DFT results

Compound, Space group, Case, Theory, Remark, "Algebraically smallest eigenvalue of Pij, the elastic dipole tensor, in the -2 charge state with EF at the valence-band edge (positive if the crystal expands) [eV]", "P2 (principal elastic dipole components ordered P1 ≤ P2 ≤ P3, positive = expansive), q = -2, EF = E_VBM [eV]", Largest principal value of the elastic dipole tensor in charge state -2 with the Fermi level at the VBM (positive for lattice expansion) [eV]
4H-SiC, P63mc, "C on Si's site next to Mg on Si's site, in its lowest form at each charge", r2SCAN, not checked against measurements, -6.6, -2.1, 0.7